Computed values

r2SCAN with a full core hole run on In-Zn-O in the amorphous phase (In:Zn at. ratio 1:1), O atom (of those within 4 Å) whose 1s level changes most at an O vacancy (charge +2) (remark: such values missed their lab check; a learned potential made the glass; some sites aren't minima in HSE06; some sites include a lasting rearrangement of the glass) finished: shift of the centroid of the O K-edge absorption (relative to the same atom without the defect, mean over 32 sites) = -0.05 eV, shift of the centroid of the O K-edge absorption (relative to the same atom without the defect, lowest of 32 sites) = -0.72 eV, shift of the centroid of the O K-edge absorption (relative to the same atom without the defect, highest of 32 sites) = 0.40 eV, scatter (1σ) of the shift of the centroid of the O K-edge absorption (over 32 sites) = 0.25 eV, shift of the centroid of the O K-edge absorption (relative to the same atom without the defect, mean over the 9 sites where it's bonded to 2 In and 2 Zn) = -0.05 eV, shift of the centroid of the O K-edge absorption (relative to the same atom without the defect, mean over the 4 sites where it's bonded to 3 In) = 0.13 eV
r2SCAN with half a core hole run on In-Zn-O in the amorphous phase (In:Zn at. ratio 5:1), O atom (of those within 4 Å) whose 1s level changes most at an O vacancy (charge 0) (remark: such values missed their lab check; a learned potential made the glass; most sites may ionize in a larger cell; some sites aren't minima in HSE06; some sites include a lasting rearrangement of the glass) finished: shift of the centroid of the O K-edge absorption (relative to the same atom without the defect, mean over the 8 sites where it's bonded to 3 In and 1 Zn) = -0.12 eV, shift of the centroid of the O K-edge absorption (relative to the same atom without the defect, mean over the 4 sites where it's bonded to 4 In) = -0.44 eV
r2SCAN with a full core hole run on In-Ga-O in the amorphous phase (In:Ga at. ratio 1:1), hydroxyl's O at interstitial H (charge +1) (remark: such values missed their lab check; a learned potential made the glass; some sites include a lasting rearrangement of the glass) finished: shift of the centroid of the O K-edge absorption (relative to the same atom without the defect, mean over 32 sites) = 1.02 eV, shift of the centroid of the O K-edge absorption (relative to the same atom without the defect, lowest of 32 sites) = 0.61 eV, shift of the centroid of the O K-edge absorption (relative to the same atom without the defect, highest of 32 sites) = 1.36 eV, scatter (1σ) of the shift of the centroid of the O K-edge absorption (over 32 sites) = 0.20 eV, shift of the centroid of the O K-edge absorption (relative to the same atom without the defect, mean over the 5 sites where it's bonded to 2 In) = 0.91 eV, shift of the centroid of the O K-edge absorption (relative to the same atom without the defect, mean over the 9 sites where it's bonded to 2 In and 1 Ga) = 1.00 eV
LAK with a full core hole on r2SCAN geometries run on a-InGaZnO4 (cooling rate 3 K/ps), hydroxyl's O at interstitial H (charge +1) (remark: such values missed their lab check; a learned potential made the glass; some sites include a lasting rearrangement of the glass) finished: shift of the centroid of the O K-edge absorption (relative to the same atom without the defect, mean over 33 sites) = 0.98 eV, shift of the centroid of the O K-edge absorption (relative to the same atom without the defect, lowest of 33 sites) = 0.42 eV, shift of the centroid of the O K-edge absorption (relative to the same atom without the defect, highest of 33 sites) = 1.35 eV, scatter (1σ) of the shift of the centroid of the O K-edge absorption (over 33 sites) = 0.25 eV, shift of the centroid of the O K-edge absorption (relative to the same atom without the defect, mean over the 3 sites where it's bonded to 2 In) = 1.02 eV, shift of the centroid of the O K-edge absorption (relative to the same atom without the defect, mean over the 5 sites where it's bonded to 2 In and 1 Zn) = 0.84 eV